First-principles data

compound  symmetry  case  theory  lowest optical phonon at the zone centre (negative if imaginary) [cm⁻¹]
Hf$_{3}$ZrS$_{8}$  P$\bar{3}$m1  -  rVV10  16.67
NiAl  R-3m  -0.8% biaxial strain in the (0001) plane  LDA  204.8
wurtzite CdTe  -  -  AM05  27.93
NiAgAl$_{3}$  P3m1  -  SevenNet-l3i5 (machine-learned potential)  111.6
w-BN  P63mc  +2% biaxial strain in the (10-10) plane  LAK  486.5
rhombohedral GeSe  -  -  PBEsol  76.35
CdZn3S2Se2  R3m  +2.4% biaxial strain in the (11-20) plane  PBEsol  39.52
Sr$_{4}$Pb$_{3}$  I$\bar{4}$3d  -  PBE  23.01
SnSiC$_{2}$  P3m1  -  MACE-MPA-0 (machine-learned potential)  73.19
wurtzite InP  P63mc  -  GFN1-xTB (tight binding)  46.32
MgLi2  Fd-3m  -1% biaxial strain in the (001) plane  MEAM (force field)  -41.75
Ba$_{2}$NbTiO$_{6}$  P4/mmm  +6.75% shear deformation between [100] and [001]  r2SCAN  91.88
ZrSi$_{5}$C$_{6}$  P3m1  at the lattice parameters of TiSi$_{5}$C$_{6}$  PBEsol  -41.33
1T-HfS$_{2}$  -  (0001) in-plane biaxial strain of -0.5%  LDA  154.2
Li$_{6}$S$_{2}$ClI  P4/mmm  -  PBE  -128.1
RhPt$_{3}$Al$_{6}$  P3m1  -  PET-OMat-S (machine-learned potential)  66.79